Computed values

crystal & space group & system & method & remark & result & observed \\
\hline
HfPdSb & P$\bar{6}$2m, hexagonal & - & HSE06 & - & density of states within about 0.4 eV of the Fermi level 0.514 states/eV per atom & - \\
PbSnSSe & P2$_{1}$/m, monoclinic & (010)-oriented surface, t$_{film}$ = 6.3 Å & HSE06 & - & surface energy 0.3 J/m2 & - \\
Sc$_{2}$Se$_{3}$ & P$\bar{3}$m1, trigonal & - & PET-OMAD-S+D3(BJ) (machine-learned potential) & - & lowest optical phonon at the zone centre (negative if imaginary) 72.18 cm⁻¹ & - \\
RhPt$_{3}$ & R$\bar{3}$m, rhombohedral & (11$\bar{2}$0)-oriented surface, t$_{film}$ = 8.2 Å & HSE06 & - & work function 5.3 eV & - \\
MgHfNi$_{2}$Bi$_{2}$ & I$\bar{4}$2d, tetragonal & - & r²SCAN & - & elastic constant C33 181.3 GPa; elastic constant C44 55.76 GPa; Poisson's ratio (Hill average) 0.258; longitudinal speed of sound in a polycrystal 4.129 km/s; transverse speed of sound in a polycrystal 2.359 km/s; elastic Debye temperature 288.2 K & - \\
ZrAu$_{2}$Ga & - & (110)-oriented film, thickness ≈ 9 Å & r²SCAN & - & density of states within about 0.2 eV of the Fermi level 0.642 states/eV per atom & - \\
tetra-auricupride (AuCu) & - & Cu-site Ga, 1 out of 16 & PBEsol & doubtful: it relaxed to a cell whose proportions differ from the given one's by over 8% & density of states within about 0.4 eV of the Fermi level 0.306 states/eV per atom & - \\
ScVO$_{3}$ & R$\bar{3}$, rhombohedral & (0001)-oriented surface, t$_{film}$ = 9.3 Å & r²SCAN & - & work function 4.9 eV & - \\
Zr$_{2}$TiN & P6$_{3}$/mmc, hexagonal & - & r2SCAN+D3(BJ) & - & density of states within about 0.2 eV of the Fermi level 0.767 states/eV per atom & - \\
CsHF & C2/m, monoclinic & Cs-site K, 1 out of 8 & DD-RSH-CAM & - & calculated widest gap near the Fermi level 10.91 eV; calculated gap between filled and empty levels 10.91 eV & - \\
Sc$_{4}$Te$_{3}$SeCl$_{4}$ & Fmm2, orthorhombic & - & r2SCAN+D3(BJ) & - & mean electron effective mass 1.26 m_e & - \\
Cs$_{2}$NiCl$_{5}$ & I4mm, tetragonal & - & N12 & - & largest spin moment on one atom 0.630 μB & - \\
RaSrHfSnO$_{6}$ & F$\bar{4}$3m, cubic & Ra-site Ba, 1 out of 4 & rSCAN & - & calculated widest gap near the Fermi level 4.614 eV; calculated gap between filled and empty levels 4.614 eV & - \\
pyrochlore-type La$_{2}$Zr$_{2}$O$_{7}$ & - & O-site As (next to 4 La), 1 out of 28 & HSE06 & - & calculated widest gap near the Fermi level 2.568 eV; calculated gap between filled and empty levels 1.381 eV; net spin moment of the cell 1 μB; largest spin moment on one atom 0.496 μB & - \\
L12 MnNi3 & Pm-3m & - & PBEsol & - & density of states within about 0.4 eV of the Fermi level 1.137 states/eV per atom; spin polarisation near the Fermi level 18.82 %; largest spin moment on one atom 3.049 μB & ordered moment 3.18 μB (Cu3Au type, ordered, for Mn, 298 K, neutron diffraction) \\
NbIrCo & P6$_{3}$/mmc, hexagonal & (10$\bar{1}$0)-oriented surface, t$_{film}$ = 10.9 Å & SevenNet-0 (machine-learned potential) & - & surface energy 1.8 J/m2 & - \\
CdHg2Se3 & Cc & - & PBEsol & - & formation energy -0.3 eV/atom & - \\
NiO & R$\bar{3}$m, rhombohedral & - & PBEsol & - & lattice constant a 2.923 Å; lattice constant c 7.087 Å & a = 4.18 Å (NaCl type, rhombohedrally distorted) \\
LaPdGa2Al4 & P4/mmm & - & PBEsol & - & volume 19 Å³/atom & - \\
InAsS$_{3}$ & Pnma, orthorhombic & As-site Sb, 1 out of 8 & r2SCAN+D3(BJ) & - & lattice constant a 9.452 Å; lattice constant b 3.700 Å; lattice constant c 13.26 Å; mean distance from the doped site to its 3 nearest neighbours 2.573 Å; change in volume per atom 0.578 % & - \\
Ga$_{6}$P$_{5}$Sb & Cm, monoclinic & - & MACE-MPA-0 (machine-learned potential) & - & bulk modulus 68 GPa & - \\
Zr3SSe4Te & P3m1 & P substituting for S, 1 in 4 & HISS & doubtful: the average over energy may be far from the value at the Fermi level itself, and can even change the other way & density of states within about 0.4 eV of the Fermi level 0.062 states/eV per atom & - \\
CoGa2 & Cmcm & (010) surface, 12.6 Å film & vdW-DF & doubtful: it includes the strain energy of another functional's geometry & surface energy 1.1 J/m2 & - \\
Au2Ag & I4/mmm & Cd substituting for Ag, 1 in 9 & HISS & - & density of states within about 0.4 eV of the Fermi level 0.238 states/eV per atom & - \\